Calculated properties

compound; case; functional; remark; result
In-Ga-Zn oxide (amorphous, 1:1:2 metal atomic ratio); O atom (bonded to 1 In, 1 Ga and 1 Zn at 1.81 to 2.15 Å), defect-free, quenched sample 7; HSE06 on r2SCAN geometries; "such values missed their lab check; a learned potential made the glass"; C_Q(¹⁷O) 4.62 MHz
In-Ga-Zn oxide (amorphous, 1:4:1 metal atomic ratio); "O atom (bonded to 2 In, 1 Ga and 1 Zn; 3.89 Å from the defect) at an O vacancy holding one H (charge -1; as H on metal; the missing O was bonded to 3 Ga and 1 Zn; nearest metals Ga at 1.5 Å, Ga at 1.8 Å, Zn at 2.2 Å, Ga at 2.4 Å and Zn at 3.4 Å)"; r2SCAN; "such values missed their lab check; a learned potential made the glass; it may ionize in a larger cell; metals trap two of the electrons, and in HSE06 such forms are almost never as stable as charge +1"; "C_Q(¹⁷O) 3.58 MHz; quadrupolar asymmetry 0.86"
amorphous Ga-Zn-O with Ga:Zn = 5:1; "O atom (bonded to 3 Ga; 2.90 Å from the defect) at an O vacancy with one H 3.9 Å away (charge -1; as H on metal; the missing O was bonded to 2 Ga and 2 Zn; the metals nearest to the vacant site are Ga at 1.4 Å, Ga at 1.7 Å, Ga at 2.1 Å, Ga at 3.0 Å and Ga at 3.6 Å)"; r2SCAN; "such values missed their lab check; a learned potential made the glass; metals trap two of the electrons"; "C_Q(¹⁷O) 6.54 MHz; quadrupolar asymmetry 0.05"
amorphous In-Ga-Zn oxide (In:Ga:Zn = 4:2:3); "O atom (bonded to 2 In and 1 Zn; 3.16 Å from the defect) at an O vacancy (charge +2; the missing O was bonded to 1 In, 1 Ga and 1 Zn; nearest metals In at 2.3 Å, Zn at 2.7 Å, Zn at 2.7 Å, Ga at 3.2 Å and Ga at 3.4 Å)"; HSE06 on r2SCAN geometries; "such values missed their lab check; a learned potential made the glass; includes a lasting rearrangement of the glass"; C_Q(¹⁷O) -3.46 MHz
In-Ga-Zn oxide (amorphous, 2:3:1 metal atomic ratio); "O atom (bonded to 2 In and 1 Ga; 3.65 Å from the defect) at interstitial H (charge -1; as a hydroxyl; nearest metals Zn at 2.2 Å, In at 2.4 Å, In at 2.6 Å, In at 2.8 Å and Ga at 3.3 Å)"; LAK on r2SCAN geometries; "such values missed their lab check; a learned potential made the glass; metals trap two of the electrons, and in HSE06 such forms are almost never as stable as charge +1"; C_Q(¹⁷O) 5.37 MHz
amorphous In-Ga oxide (In:Ga = 1:5); "O atom (bonded to 1 In and 2 Ga; 3.84 Å from the defect) at an O vacancy (charge 0; the missing O was bonded to 3 Ga; nearest metals Ga at 1.5 Å, Ga at 1.7 Å, Ga at 1.9 Å, Ga at 3.6 Å and Ga at 3.6 Å)"; LAK on r2SCAN geometries; "such values missed their lab check; a learned potential made the glass"; C_Q(¹⁷O) 4.55 MHz
amorphous In-Ga-Zn oxide (In:Ga:Zn = 2:1:3); "O atom (neighbours Zn at 1.93 Å (which has 4 O), Zn at 2.01 Å (3 O), Ga at 2.02 Å (4 O), Zn at 2.02 Å (4 O); 2.64 Å from the defect) at an O vacancy (charge 0; the missing O was bonded to 2 In, 1 Ga and 1 Zn; nearest metals In at 1.7 Å, Zn at 1.9 Å, Ga at 2.1 Å, In at 2.7 Å and Zn at 3.7 Å)"; LAK on r2SCAN geometries; "such values missed their lab check; a learned potential made the glass; the sign means little, as η is near 1"; "C_Q(¹⁷O) -1.71 MHz; quadrupolar asymmetry 0.92"
amorphous Ga-Zn oxide (Ga:Zn = 1:1); "O atom (bonded to 2 Ga and 1 Zn; 3.84 Å from the defect) at an O vacancy with one H 3.9 Å away (charge -1; as H on metal; the missing O was bonded to 3 Ga; the metals nearest to the vacant site are Ga at 1.3 Å, Ga at 1.5 Å, Zn at 1.8 Å, Zn at 3.2 Å and Zn at 3.3 Å)"; HSE06 on r2SCAN geometries; "such values missed their lab check; a learned potential made the glass; metals trap two of the electrons"; C_Q(¹⁷O) 5.11 MHz
amorphous In-Zn oxide (In:Zn = 2:1); "O atom (bonded to 4 In; 3.97 Å from the defect) at an O vacancy holding two H (charge 0; as two H on metals; the missing O was bonded to 2 In and 2 Zn; nearest metals Zn at 2.1 Å, In at 2.3 Å, In at 2.5 Å, In at 3.0 Å and Zn at 3.3 Å)"; r2SCAN; "such values missed their lab check; a learned potential made the glass; includes a lasting rearrangement of the glass"; "C_Q(¹⁷O) 1.90 MHz; quadrupolar asymmetry 0.49"
amorphous In-Ga-O with In:Ga = 2:1; "O atom (bonded to 4 In; 3.67 Å from the defect) at interstitial H (charge -1; as a hydroxyl; nearest metals Ga at 2.5 Å, In at 2.5 Å, In at 2.9 Å, In at 2.9 Å and Ga at 2.9 Å)"; LAK on r2SCAN geometries; "such values missed their lab check; a learned potential made the glass; metals trap two of the electrons, and in HSE06 such forms are almost never as stable as charge +1; includes a lasting rearrangement of the glass"; C_Q(¹⁷O) 2.27 MHz
In-Ga-Zn oxide (amorphous, 1:3:6 metal atomic ratio); O atom (bonded to 1 Ga and 2 Zn at 1.83 to 1.96 Å), defect-free, quenched sample 5; HSE06 on r2SCAN geometries; "such values missed their lab check; a learned potential made the glass"; C_Q(¹⁷O) -4.22 MHz
amorphous InGaZnO4 quenched at 270 K/ps; "O atom (bonded to 1 In, 1 Ga and 1 Zn; 2.98 Å from the defect) at interstitial H (charge +1; as a hydroxyl; nearest metals Zn at 2.6 Å, In at 2.6 Å, In at 2.7 Å, Zn at 2.9 Å and Ga at 3.2 Å)"; HSE06 on r2SCAN geometries; "such values missed their lab check; a learned potential made the glass; includes a lasting rearrangement of the glass"; C_Q(¹⁷O) 3.52 MHz
amorphous In-Ga-O with In:Ga = 1:2; O atom (bonded to 2 In and 2 Ga at 1.93 to 2.21 Å), defect-free, quenched sample 8; r2SCAN; "such values missed their lab check; a learned potential made the glass"; "C_Q(¹⁷O) 1.29 MHz; quadrupolar asymmetry 0.85"
amorphous In-Zn-O with In:Zn = 1:5; "O atom (bonded to 4 Zn; 2.91 Å from the defect) at an O vacancy holding one H (charge +1; as H on metal; the missing O was bonded to 2 In and 2 Zn; nearest metals Zn at 2.0 Å, In at 2.2 Å, Zn at 2.3 Å, In at 2.4 Å and In at 2.8 Å)"; r2SCAN; "such values missed their lab check; a learned potential made the glass"; "C_Q(¹⁷O) 3.84 MHz; quadrupolar asymmetry 0.55"
In-Ga-Zn oxide (amorphous, 3:2:1 metal atomic ratio); "O atom (bonded to 4 In; 3.20 Å from the defect) at an O vacancy holding two H (charge +2; as one H on metal and a hydroxyl; the missing O was bonded to 2 In and 1 Ga; nearest metals In at 2.0 Å, In at 2.1 Å, Ga at 2.8 Å, Ga at 3.0 Å and Ga at 3.4 Å)"; LAK on r2SCAN geometries; "such values missed their lab check; a learned potential made the glass; the sign means little, as η is near 1"; C_Q(¹⁷O) -0.95 MHz
amorphous In-Ga oxide (In:Ga = 1:1); "O atom (bonded to 2 In and 1 Ga; 3.72 Å from the defect) at an O vacancy holding one H (charge -1; as H on metal; the missing O was bonded to 3 In and 1 Ga; nearest metals In at 1.6 Å, Ga at 1.7 Å, In at 2.4 Å, In at 2.4 Å and Ga at 3.6 Å)"; LAK on r2SCAN geometries; "such values missed their lab check; a learned potential made the glass; metals trap two of the electrons, and in HSE06 such forms are almost never as stable as charge +1"; C_Q(¹⁷O) 4.18 MHz